DFT results

Within r2SCAN+rVV10, a Co atom (in C11H10Co2O5; bonded to 4 C, and to 2 Pt of the surface) of the adsorbed product of the step CCTBA → CO* + C11H10Co2O5* (CCTBA dissociates at its Co-C bond) on clean Pt(111) (coverage 0.94 per nm²) (remark: the program warned about the relaxation's electronic state; the product may have lower forms) is found to have a distance from Co to its nearest bonded C neighbour of 1.75 Å, a largest bond length d(Co–C) of 2.08 Å, a closest Co–Pt contact distance to the surface of 2.49 Å, a largest Co(adsorbate)–Pt(surface) bond distance of 2.52 Å and a Δz above the uppermost heavy atom of the adsorbate-free surface of 2.1 Å.